Computed values

[RPBE//rev-vdW-DF2] COOH* on Ir(111) at an EtCp precoverage of 1.2 nm⁻², 1.61 nm² of surface per periodic cell (remark: the same calculation in rev-vdW-DF2 missed its lab check on clean surfaces): formation energy taking H2O(g), CH4(g) and H2(g) as reference states = 2.02 eV
[rev-vdW-DF2] SiI3 on the Mo/Si-terminated (110) surface of tetragonal MoSi2 (remark: this method missed its lab check): formation energy taking HI(g), SiH4(g) and H2(g) as reference states = -4.96 eV
[optB88-vdW//rev-vdW-DF2] CH3O adsorbed on Ru(0001) precovered with 1.3 dmpd per nm², 1.59 nm² cell, dmpd: 2,4-dimethylpentadienyl (remark: the same calculation in rev-vdW-DF2 missed its lab check on clean surfaces): formation energy taking CH4(g), H2O(g) and H2(g) as reference states = 0.43 eV
[rev-vdW-DF2] Rh(CH3)(PF3)2 adsorbate on Rh(100) (remark: this method missed its lab check; a bond is so stretched that an adsorbate may be little more than its pieces): formation energy referenced to solid Rh and gas-phase CH4, HF, PH3 and H2 = -5.11 eV
[optB88-vdW//rev-vdW-DF2] Ni(cyclo[C(CHCH3)CHCHCHCH])(EtCp) adsorbed on Al-terminated NiAl(100) (remark: the same calculation in rev-vdW-DF2 missed its lab check; a bond is so stretched that an adsorbate may be little more than its pieces): formation energy (reference species: Ni(s), CH4(g), H2(g)) = 10.02 eV
[RPBE//rev-vdW-DF2] BH adsorbate on Pt(111) (remark: the same calculation in rev-vdW-DF2 missed its lab check): reaction energy of formation from gaseous BH3 and gaseous H2 = -2.02 eV
[DD-PBE0] interstitial O2 molecule in 2:1:2 amorphous In-Ga-Zn oxide (ratio In:Ga:Zn), avg. of sites next to voids, E_C − E_F = 0, ref. O2(g) (remark: a learned potential made the glass; not checked against measurements, and a related check on crystals missed; without dispersion): ΔE_f (charge -2) = -0.50 eV
[r2SCAN+rVV10//rev-vdW-DF2] SiH3SiH2SiH2 adsorbed on the NiSi (010) facet terminated by nickel and silicon (b axis shortest, c axis longest) (remark: the same calculation in rev-vdW-DF2 missed its lab check; an adsorbate has partly split): reaction energy of formation from gaseous SiH4 and gaseous H2 = -2.33 eV
[r2SCAN+rVV10//rev-vdW-DF2] CF3C(O)CC(CF)O adsorbed on θ-CuAl2(101) (Al/Cu-terminated) (remark: the same calculation in rev-vdW-DF2 missed its lab check): formation energy relative to H2O(g), CH4(g), HF(g) and H2(g) = 9.34 eV
[HSE06] N on O's site near the interface of amorphous HfO2 on amorphous InGaZn4O7, 0.2 Å into the amorphous InGaZn4O7 from interface 2, at a site bonded to 2 Hf + 1 Zn, Fermi level at the VBM of amorphous InGaZn4O7, against N2 molecules and O2 molecules (remark: one site in one model; not converged with the cell's size; not checked against measurements): ΔE_f, charge state +5 = -5.30 eV
[rev-vdW-DF2] W(cyclo[CCHCHCHCHCH]) adsorbed on Si-terminated tetragonal WSi2(112) precovered with 14.5 Si per nm², 1.24 nm² of surface per periodic cell (remark: this method missed its lab check on clean surfaces; the surface itself rearranges; the layer rearranges into a higher form than its reference, and a lower one may exist; the search may have missed a lower arrangement of the layer): formation energy (reference species: W(s), CH4(g), H2(g)) = 6.26 eV, adsorption energy difference from the bare surface (positive if weaker) = 0.92 eV
[HSE06] an O vacancy near the interface of orthorhombic Hf0.5Zr0.5O2(100) on amorphous Al2O3, 0.8 Å into the orthorhombic Hf0.5Zr0.5O2 from interface 1, at a site bonded to 1 Al + 1 Hf + 1 Zr, Fermi level at the VBM of orthorhombic Hf0.5Zr0.5O2, against O2 molecules (remark: one site in one model; not checked against measurements): ΔE_f, charge state +2 = -2.74 eV, ΔE_f, charge state +1 = 1.75 eV, ΔE_f, charge state 0 = 6.38 eV
[HSE06] O-vacancy defect near the interface of an amorphous La2O3 film on amorphous SiO2, 5.8 Å deep in a-SiO2 from interface 2, bonded to 2 Si, for E_F at the valence band edge of a-La2O3 and O2 molecules as the reservoir (remark: one site in one model; includes a wider rearrangement of the stack; not converged with the cell's size; an unsure charge correction; not checked against measurements): ΔE_f, charge state +2 = -0.04 eV
[r2SCAN] substitutional indium (In_Hf) near the interface in an amorphous HfO2-on-In3GaZn2O8 stack, both layers amorphous, 5.7 Å inside a-HfO2 from interface #1, 6 oxygen neighbours, Fermi level at the amorphous In3GaZn2O8 VBM, relative to bulk tetragonal In and hcp Hf (remark: one site in one model; not checked against measurements): ΔE_f, charge state -1 = 7.39 eV
[HISS] interstitial O near the interface of SiO2 on the polar faces of Al0.25Ga0.75N, 2.4 Å into the Al0.25Ga0.75N from interface 2, the N face, (000-1), of Al0.25Ga0.75N against SiO2, bonded to 2 Al + 2 Ga at charge +2, bonded to 2 Al + 1 Ga at charge -2, Fermi level at the VBM of Al0.25Ga0.75N, against O2 molecules (remark: one site in one model; includes a wider rearrangement of the stack; the defect moves or rebonds away from this site; its depth differs with its charge; not checked against measurements): ΔE_f, charge state +1 = -1.47 eV
[rev-vdW-DF2] adsorbed Ni(CH3CH(CH3)NC(CH3)NC(CH3)CH3) fragment on the Al-terminated (10-11) facet of Ni2Al3 (remark: this method missed its lab check): formation energy w.r.t. Ni(s) + CH4(g) + NH3(g) + H2(g) = 4.58 eV
[DD-PBE0] substitutional F on the O site in amorphous In-Ga-O (In:Ga = 3:1), fourfold O site in the pristine host with Ga at 1.91 Å and In at 2.20, 2.21 and 2.33 Å, E_F = E_C, ½F2 and ½O2 as references (remark: a learned potential made the glass; not checked against measurements; one site in one model; includes a lasting rearrangement of the glass): ΔE_f (charge +1) = -0.58 eV
[RPBE//rev-vdW-DF2] NH2NH adsorbed on Mo(110) precovered with 7.1 CO per nm², 1.12 nm² cell (remark: the same calculation in rev-vdW-DF2 missed its lab check on clean surfaces): reaction energy of formation from gaseous NH3 and gaseous H2 = 0.61 eV, adsorption energy difference from the bare surface (positive if weaker) = 0.05 eV
[optB88-vdW//rev-vdW-DF2] CCHCC* on Al/Ru-terminated RuAl(110) (remark: the same calculation in rev-vdW-DF2 missed its lab check): reaction energy of formation from gaseous CH4 and gaseous H2 = 5.39 eV
[HSE06] an O vacancy in amorphous In-W-Zn oxide (In:W:Zn = 3:1:2), mean over 5 sites with 2 In + 2 Zn around the O site, Fermi level at the conduction band minimum, against ½O2 (remark: a learned potential made the glass; not checked against measurements; single trapped electrons weren't searched, and may be lower in hybrids): ΔE_f (charge +2) = 3.80 eV
[HSE06] one excess H₂O, molecular or hydrolysed into two hydroxyls, in a-InGaO (In:Ga = 2:1), averaged over void-adjacent sites, E_F at the CBM, relative to H₂O(g) (remark: a learned potential made the glass; not checked against measurements, and a related check on crystals missed; without dispersion): E^f(q = 0) for the 2 OH configuration = -0.86 eV, E_f at q = 0, intact molecule = -0.25 eV
[r2SCAN] O interstitial near the interface between Al2O3 and Ga-terminated GaAs(001), 2.4 Å into the GaAs from interface 2, the lower cation-terminated (001) face of GaAs against Al2O3, bonded to 1 As + 1 Ga at charge 0, bonded to 4 Ga at charge -2, Fermi level at the VBM of GaAs, against O2 molecules (remark: one site in one model; not checked against measurements): ΔE_f, charge state 0 = -1.59 eV
[HISS] interstitial hydrogen near the SiO2/Si(111) heterointerface, interface 2, depth 0.8 Å (a-SiO2), coordinated by 1 O at charge +1 and by 1 Si at charge -1, E_F = Si VBM, H2 reference molecules (remark: one site in one model; not checked against measurements): ΔE_f, charge state +1 = 0.50 eV, ΔE_f, charge state -1 = 2.40 eV
[r2SCAN] C interstitial near the SiO2/4H-SiC(11-20) interface, 0.7 Å into the amorphous SiO2 from interface 2, bonded to 1 C + 1 O at charge +2, bonded to 1 O + 2 Si at charge -2, Fermi level at the VBM of 4H-SiC, against graphite (remark: one site in one model; a lower electronic state wasn't relaxed; includes a wider rearrangement of the stack; the defect moves or rebonds away from this site; its depth differs with its charge; not checked against measurements): ΔE_f, charge state -2 = 8.13 eV